Computed values

With transition-state theory on optB88-vdW//r2SCAN+rVV10, we obtain for the reaction C8H10N* + H2 → PhNMe2 + H* at a full inhibitor layer of N,N-dimethylaniline (bound by PhNMe2 → C8H10N* + ½ H2; 2.0 per nm²) on W(110) (clean surface) (1.48 nm² cell, gas at 10 Pa) (remark: r2SCAN+rVV10 missed its lab check on layers' densities and losses; other bonds change too) a log10 of the reverse rate constant in s⁻¹ at 250 °C of -2.3, an activation energy from the local Arrhenius slope for gaseous product desorption at 250 °C of 2.76 eV and a log10 of the first-order rate constant for desorption of the gaseous product in s⁻¹ at 250 °C of -5.7.
With transition-state theory on r2SCAN+rVV10, we obtain for the reaction MoO2Cl2 → MoO2Cl* + Cl* at a full inhibitor layer of aniline (bound by aniline + OH* → C6H6N* + H2O; 3.6 per nm²), less one molecule per cell, on (0001) surface of wurtzite CoO bearing 5.7 bridging OH groups per square nanometre, representing cobalt native oxide (1.40 nm² cell, gas at 10 Pa) (remark: not checked against measurements; from a constrained structure, not a true saddle; other bonds change too; the constraint may raise the top; with estimated vibrations) a log10 of the reverse rate constant in s⁻¹ at 400 °C of 4.6.
With transition-state theory on rev-vdW-DF2//r2SCAN+rVV10, we obtain for the reaction MoCl5 → MoCl4* + Cl* at a full inhibitor layer of butanethiol (bound by BuSH → C4H9S* + ½ H2; 5.6 per nm²), less one molecule per cell, on Cu(110) (clean surface) (1.08 nm² cell, gas at 10 Pa) (remark: not checked against measurements; from a constrained structure, not a true saddle; the inhibitors move aside, over an unknown barrier; the top may be a constrained point on the way into the layer; with estimated vibrations) a log10 of the reverse rate constant in s⁻¹ at 400 °C of 1.6 and a log10 of the probability of reaction per gas-surface collision at 400 °C of -1.3.
Calculations on the reaction SiH3(NSi2H6) → SiH2(NSi2H6)* + H* at a full inhibitor layer of aniline (bound by aniline → C6H6N* + ½ H2; 4.5 per nm²) on TiN (100), bare (1.78 nm² cell, gas at 10 Pa) with transition-state theory on optB88-vdW//r2SCAN+rVV10 (remark: not checked against measurements; with estimated vibrations) yield a log10 of the reverse rate constant in s⁻¹ at 250 °C of 13.0 and a log10 of the probability of reaction per gas-surface collision at 250 °C of -22.0.
With transition-state theory on r2SCAN+rVV10, we obtain for the reaction Si-H* + Mo(PhEt)2 → Si-Mo(PhEt)(PhEt·H)* (Mo(PhEt)2 = bis(ethylbenzene)molybdenum) on α-cristobalite SiO2(101) with 4.9 Si-H per nm² (1.63 nm² cell, gas at 10 Pa) (remark: this method missed its lab check on sticking probabilities; a lower path may exist; the path runs on past a lower product; the saddle may be that of another motion; with estimated vibrations) a log10 of the reverse rate constant in s⁻¹ at 250 °C of 8.8.
Calculations on the reaction MoO2Cl2 → MoO2Cl* + Cl* at a full inhibitor layer of bis(dimethylamino)dimethylsilane (bound by SiMe2(NMe2)2 → SiC4H12N* + C2H6N*; 1.3 per nm²) on bare cubic TaN(100), distorted (1.54 nm² cell, gas at 10 Pa) with transition-state theory on r2SCAN+rVV10 (remark: not checked against measurements; from a constrained structure, not a true saddle; the ideal slab's distortion is peculiar to this cell; with estimated vibrations) yield a log10 of the reverse rate constant in s⁻¹ at 400 °C of 7.9.
With transition-state theory on HSE06-D3(BJ)//r2SCAN+rVV10, we obtain for the reaction Cl* + RuO4 → RuO4Cl* (bound by one of its O in the place of that Cl) on β-Si3N4(0001) with 6.0 Cl and 6.0 NH per nm² (1.50 nm² cell, gas at 10 Pa) (remark: r2SCAN+rVV10 missed its lab check on sticking probabilities; a lower path may exist; its electronic state is in doubt) a log10 of the reverse rate constant in s⁻¹ at 250 °C of -1.0.
With transition-state theory on optB88-vdW//r2SCAN+rVV10, we obtain for the reaction MoO2Cl2 → MoO2Cl* + Cl* at a full inhibitor layer of (dimethylamino)trimethylsilane (bound by SiMe3(NMe2) → SiC5H14N* + H*; 2.7 per nm²), less one molecule per cell, on clean CoSi₂(111) terminated by a Si-Co-Si trilayer (1.10 nm² cell, gas at 10 Pa) (remark: not checked against measurements; from a constrained structure, not a true saddle; with estimated vibrations) a log10 of the reverse rate constant in s⁻¹ at 400 °C of 10.1 and a log10(r_fwd / s⁻¹) per site at 400 °C, reverse reaction neglected of 4.2.
Calculations on the reaction C4H9S* + H2 → BuSH + H* at a full inhibitor layer of butanethiol (bound by BuSH → C4H9S* + ½ H2; 6.1 per nm²) on Co(0001) (clean surface) (1.47 nm² cell, gas at 10 Pa) with transition-state theory on optB88-vdW//r2SCAN+rVV10 (remark: r2SCAN+rVV10 missed its lab check on layers' densities and losses; a higher saddle may lie on the way; a lower path may exist; the saddle may be that of another motion) yield a log10 of the reverse rate constant in s⁻¹ at 250 °C of 8.4 and a log10 of the probability of reaction per gas-surface collision at 250 °C of -14.6.
Calculations on the reaction MoO2Br* + H2 → MoHO2* + HBr on hydroxylated monoclinic ZrO2(-111), with 4.5 bridging OH per nm², carrying the product of O-H* + MoO2Br2 → O-MoO2Br* + HBr (1.33 nm² cell, gas at 10 Pa) with transition-state theory on ωB97M-V//r2SCAN+rVV10 (remark: not checked against measurements; the reference surface relaxed to a lower form) yield a log10 of the reverse rate constant in s⁻¹ at 250 °C of 10.9 and a log10 of the probability of reaction per gas-surface collision at 250 °C of -18.6.
Calculations on the reaction HfCl4 → HfCl3* + Cl* at a full inhibitor layer of aniline (bound by aniline → C6H6N* + ½ H2; 4.0 per nm²) on Ru(0001), with a quarter layer of O in hcp hollows (2×2) (1.76 nm² cell, gas at 10 Pa) with transition-state theory on rev-vdW-DF2//r2SCAN+rVV10 (remark: not checked against measurements; an inhibitor lifts off the surface, over an unknown barrier; from a constrained structure, not a true saddle; includes a rearrangement of the surface; other bonds change too; the inhibitors move aside, over an unknown barrier; the top may be a constrained point on the way into the layer; with estimated vibrations) yield a log10 of the reverse rate constant in s⁻¹ at 250 °C of 1.3.
Calculations on the reaction MoO2Br2 → MoO2Br* + Br* at a full inhibitor layer of butanethiol (bound by BuSH → C4H9S* + ½ H2; 5.9 per nm²) on Mo(110) (clean surface) (1.54 nm² cell, gas at 10 Pa) with transition-state theory on optB88-vdW//r2SCAN+rVV10 (remark: not checked against measurements; from a constrained structure, not a true saddle; other bonds change too; the inhibitors move aside, over an unknown barrier; the top may be a constrained point on the way into the layer; with estimated vibrations) yield a log10 of the reverse rate constant in s⁻¹ at 400 °C of -11.7.
With transition-state theory on r2SCAN+rVV10, we obtain for the reaction Ru(EtCp)2 → Ru(EtCp)* + EtCp* (Ru(EtCp)2 = bis(ethylcyclopentadienyl)ruthenium) on bare NiSi(010), in the setting Pnma, whose b is the shortest axis (1.13 nm² cell, gas at 10 Pa) (remark: this method missed its lab check on sticking probabilities; a higher saddle may lie on the way; crowded by its periodic images; the slab has a lower form) a log10 of the reverse rate constant in s⁻¹ at 250 °C of -0.4 and a log10 of the probability of reaction per gas-surface collision at 250 °C of 0.0.
With transition-state theory on ωB97M-V//r2SCAN+rVV10, we obtain for the reaction Hf(NEtMe)4 → HfC12H32N4(H)* (in which the surface's O-H bond parts, with what it took from the surface in brackets; Hf(NEtMe)4 = tetrakis(ethylmethylamido)hafnium) at a full inhibitor layer of ethanol (bound by EtOH + OH* → C2H5O* + H2O; 5.9 per nm²), less one molecule per cell, on amorphous HfO2 with 6.7 OH per nm² (1.19 nm² cell, gas at 10 Pa) (remark: not checked against measurements; a product has no bond to the surface, and might desorb; an unconfirmed saddle; one patch of a glass that a learned potential made; with estimated vibrations) a log10 of the reverse rate constant in s⁻¹ at 250 °C of 12.8.
With transition-state theory on rev-vdW-DF2//r2SCAN+rVV10, we obtain for the reaction RuO4 → Ru* + O* + O* + O* + O* (in which further bonds part too) on Ta(110) (clean surface) (1.23 nm² cell, gas at 10 Pa) (remark: this method missed its lab check on sticking probabilities; a higher saddle may lie on the way; a lower, reacted state exists; a structure isn't fully relaxed; other bonds change too) a log10 of the reverse rate constant in s⁻¹ at 250 °C of -11.5 and a log10 of the probability of reaction per gas-surface collision at 250 °C of 0.0.
With transition-state theory on rev-vdW-DF2//r2SCAN+rVV10, we obtain for the reaction Ru(C5H5)(CO)2* + H2 → RuH(C5H5)(CO)2* + H* (with that H on an atom that held the fragment) on amorphous TiO₂ (4.1 OH/nm²) after O-H* + RuCpEt(CO)2 → O-Ru(C₅H₅)(CO)₂* + C₂H₆ (1.46 nm² cell, gas at 10 Pa) (remark: not checked against measurements; a product has no bond to the surface, and might desorb; one patch of a glass that a learned potential made; other bonds change too) a log10 of the reverse rate constant in s⁻¹ at 250 °C of -2.2.
Calculations on the reaction C4H9S* → C4H9* + S* at a full inhibitor layer of butanethiol (bound by BuSH → C4H9S* + ½ H2; 5.7 per nm²) on Ir(111) (clean surface) (1.59 nm² cell) with transition-state theory on optB88-vdW//r2SCAN+rVV10 (remark: r2SCAN+rVV10 missed its lab check on layers' densities and losses; the products may lie far above their lowest places; with estimated vibrations) yield a log10 of the reverse rate constant in s⁻¹ at 250 °C of 7.3.
Calculations on the reaction Cl* + HfCp(NMe2)3 → NMe2* + Hf(C5H5)Cl(NMe2)2 (HfCp(NMe2)3 = (cyclopentadienyl)tris(dimethylamido)hafnium) on Si(100)-(2×1) with two Cl per dimer, one on each dimer atom (1.18 nm² cell, gas at 10 Pa) with transition-state theory on optB88-vdW//r2SCAN+rVV10 (remark: r2SCAN+rVV10 missed its lab check on sticking probabilities; a lower path may exist) yield a log10 of the reverse rate constant in s⁻¹ at 250 °C of -6.3 and a log10 of the probability of reaction per gas-surface collision at 250 °C of -13.0.
Calculations on the reaction O-H* + Ti(NMe2)4 → O-Ti(NMe2)3* + HNMe2 (Ti(NMe2)4 = tetrakis(dimethylamido)titanium) on disordered RuO2 layer on Ru(0001), with 3.8 OH per nm² (a model of ruthenium's native oxide) (1.57 nm² cell, gas at 10 Pa) with transition-state theory on rev-vdW-DF2//r2SCAN+rVV10 (remark: this method missed its lab check on sticking probabilities; a structure isn't fully relaxed; its electronic state is in doubt; one patch of a glass that a learned potential made) yield a log10 of the reverse rate constant in s⁻¹ at 250 °C of 6.3 and a log10 of the probability of reaction per gas-surface collision at 250 °C of 0.0.
With transition-state theory on r2SCAN+rVV10, we obtain for the reaction O-H* + MoF6 → O-MoF5* + HF on GaN(0001) with 3/4 ML OH and 1/4 ML H₂O on the top-layer Ga atoms (1.05 nm² cell, gas at 10 Pa) (remark: this method missed its lab check on sticking probabilities; a higher saddle may lie on the way; the polar slab has an unscreened field; the slab has a lower form) a log10 of the reverse rate constant in s⁻¹ at 250 °C of 10.0 and a log10 of the probability of reaction per gas-surface collision at 250 °C of 0.0.
Calculations on the reaction O-H* + MoO2Cl2 → O-MoO2Cl* + HCl at a full inhibitor layer of trimethoxy(propyl)silane (bound by Si(nPr)(OMe)3 + H* → SiC5H13O2* + CH4O; 2.0 per nm²) on amorphous WO₃ surface bearing 4.1 OH groups per square nanometer, a model of the native oxide on W metal (1.46 nm² cell, gas at 10 Pa) with transition-state theory on ωB97M-V//r2SCAN+rVV10 (remark: not checked against measurements; a product has no bond to the surface, and might desorb; a surface atom is drawn up, over an unknown barrier; from a constrained structure, not a true saddle; one patch of a glass that a learned potential made; with estimated vibrations) yield a log10 of the reverse rate constant in s⁻¹ at 400 °C of 10.2.